First-principles data

pair of bare Mo(110) and, as its reference, amorphous SiO₂ with 4.1 OH/nm², initial uptake of bis(acetylacetonato)dicarbonylruthenium with no inhibitor, P_prec = 10 Pa | transition-state theory on r2SCAN+rVV10 (no better than guessing on published processes) (remark: this method missed its lab check on sticking probabilities; first steps on ideal surfaces, not a film's selectivity; one patch of a glass that a learned potential made; the limits are for a further step that takes 1 s or no time; the slab has a lower form; this approach missed its lab check on selectivity; uptake on Mo(110) may be too high; uptake on SiO2 is rough) | minimum log10 ratio of the uptake rate on Mo(110) to that on SiO₂ at 150 °C: 5.9 | maximum log10 ratio of uptake rates, Mo(110) over SiO₂, at 150 °C (upper bound): 11.0